{"formula": "(10-10) MgCdTeS surface", "sg": "P3m1", "xc": "r2SCAN+rVV10", "surface formation energy [J/m2]": 0.39}
{"formula": "(001) BaSn2O2(OH)2 surface", "sg": "P2_1/m", "xc": "r2SCAN+rVV10", "surface formation energy [J/m2]": 0.28}
{"formula": "Gd2GeB2O8", "sg": "P21/c", "case": "(10-1) surface", "xc": "DFT-r2SCAN", "surface formation energy [J/m2]": 0.66}
{"formula": "(001) rutile tantalum(IV) oxide surface", "xc": "DFT-r2SCAN", "surface formation energy [J/m2]": 1.42}
{"formula": "(110) ScRu2Sb surface", "sg": "Fm-3m", "xc": "DFT-r2SCAN", "surface formation energy [J/m2]": 1.83}
{"formula": "(212) TiNbIr2 surface", "sg": "P4/mmm", "xc": "DFT-r2SCAN", "surface formation energy [J/m2]": 2.60}
{"formula": "(213) CrCd4In7Sn4As16 surface", "sg": "I-4", "xc": "r2SCAN+rVV10", "surface formation energy [J/m2]": 0.81}
{"formula": "(001) Ti5GaSb2 surface", "sg": "I4/mcm", "xc": "DFT-r2SCAN", "surface formation energy [J/m2]": 1.65}
{"formula": "(201) ScCu surface", "sg": "Pnma", "xc": "DFT-r2SCAN", "surface formation energy [J/m2]": 1.51}
{"formula": "westerveldite (iron monoarsenide)", "case": "(101) slab", "xc": "DFT-r2SCAN", "surface formation energy [J/m2]": 1.05}
{"formula": "Mn2Fe3Ge", "sg": "P63/mmc", "case": "(11-21) surface", "xc": "DFT-r2SCAN", "surface formation energy [J/m2]": 1.78}
{"formula": "(110) Nb5S4 surface", "sg": "I4/m", "xc": "DFT-r2SCAN", "surface formation energy [J/m2]": 0.91}